Calculated properties

- bare W(110) surface, tricarbonyl(cycloheptatriene)molybdenum adsorbed on a full inhibitor layer of butylphosphonic acid (bound by BuPO3H2 → PC4H10O3* + ½ H2; 5.4 per nm²), 1.48 nm² supercell: transition-state theory on optB88-vdW//r2SCAN+rVV10 (remark: not checked against measurements; with estimated vibrations) Arrhenius E_des for intact molecular desorption at 250 °C 0.69 eV, base-10 logarithm of the rate constant for desorption of the intact molecule in s⁻¹ at 150 °C 9.6, base-10 logarithm of the rate constant for desorption of the intact molecule in s⁻¹ at 250 °C 11.3, base-10 logarithm of the rate constant for desorption of the intact molecule in s⁻¹ at 350 °C 12.3
- TiN (100), bare, bis(ethylcyclopentadienyl)ruthenium adsorbed on a full inhibitor layer of acetone (bound by acetone → C3H5O* + ½ H2; 3.4 per nm²), 1.78 nm² supercell: transition-state theory on optB88-vdW//r2SCAN+rVV10 (remark: not checked against measurements; with estimated vibrations) Arrhenius E_des for intact molecular desorption at 250 °C 0.77 eV, base-10 logarithm of the rate constant for desorption of the intact molecule in s⁻¹ at 150 °C 9.0, base-10 logarithm of the rate constant for desorption of the intact molecule in s⁻¹ at 250 °C 10.8, base-10 logarithm of the rate constant for desorption of the intact molecule in s⁻¹ at 350 °C 12.0